Simulation summary

DFT-HSE06 run on Pb5Ta2O8I4 (P1) finished: calculated band gap = 2.31 eV
DFT-HSE06 run on orthorhombic Li2SiN2 (Ibam, no. 72) finished: calculated least direct gap = 5.64 eV, density = 2.42 g/cm³
DFT-HSE06 run on monoclinic Cs2FeO4 (cesium ferrate) (C2/m, no. 12) finished: band gap by HSE06 = 3.54 eV
DFT-PBE run on tetragonal DyNi2Si2 (I4/mmm, no. 139) (remark: 4f moments left out) finished: net magnetic moment = 0.00 μB/atom
DFT-r2SCAN run on orthorhombic TaTcP (Pnma, no. 62) finished: net magnetic moment = 0.00 μB/atom
DFT-r2SCAN run on orthorhombic YbMgSi (Pnma, no. 62) finished: calculated band gap = 0.00 eV
DFT-HSE06 run on monoclinic NaP2N3F2 (Cm, no. 8) finished: net magnetic moment = 0.00 μB/atom
DFT-PBE run on orthorhombic NbFeAs (Pnma, no. 62) finished: net magnetic moment = 0.00 μB/atom
DFT-r2SCAN run on monoclinic Ba4Fe3TiO12 (Cm, no. 8) finished: density = 6.02 g/cm³, energy above competing phases = 3 meV/atom, cohesive energy = 5.59 eV/atom
r²SCAN+U run on Fe2V2O5F3 (Pm) finished: volume = 10.8 Å³/atom
DFT-r2SCAN run on rhombohedral Fe3HfN4 (R3m, no. 160) finished: formation energy = -0.58 eV/atom
DFT-r2SCAN run on antifluorite dicalcium silicide finished: electronic permittivity by r2SCAN = 9.73
DFT-r2SCAN run on marcasite lithium superoxide (Pnnm, no. 58) finished: net magnetic moment = 0.00 μB/atom
DFT-r2SCAN run on orthorhombic Hf4Mn5Fe3 (Amm2, no. 38) finished: calculated band gap = 0.00 eV
DD-r²SCANH with spin-orbit coupling run on MoSb2O6 (P-1) finished: excess of the least direct gap over the band gap by DD-r2SCANH = 0.00 eV
DFT-r2SCAN run on trigonal RuRe3O12 (P321, no. 150) finished: formation energy = -1.51 eV/atom